Computed values

formula & symmetry & functional & result \\
\hline
Au6Sn2BiSb3 & Amm2 & DFT (r2SCAN) & avg. distance from Bi to its 6 NNs 2.901 Å \\
BiSb3Te6 & Cm, no. 8 & r²SCAN+D3(BJ) & avg. distance from Bi to its 6 NNs 3.147 Å; avg. distance from Sb to its 6 NNs 3.098 Å \\
CsRbLi4BiSb & Pmm2, no. 25 & hybrid DFT (HSE06) & avg. distance from Bi to its 6 NNs 2.857 Å \\
Lu2BiSbO8 & C2, no. 5 & hybrid DFT (HSE06) & avg. distance from Bi to its 6 NNs 2.115 Å; avg. distance from Sb to its 6 NNs 2.031 Å \\
ordered Bi2S0.5Se0.5Te2 & Cm, no. 8 & r²SCAN+D3(BJ) & avg. distance from Bi to its 6 NNs 3.089 Å \\
Y3BiS4Se2 & Pm, no. 6 & r²SCAN+D3(BJ) & avg. distance from Bi to its 6 NNs 2.900 Å; avg. distance from Y to its 6 NNs 2.818 Å \\
ScBi3Se2Te4 & Pm, no. 6 & r²SCAN+D3(BJ) & avg. distance from Bi to its 6 NNs 3.078 Å \\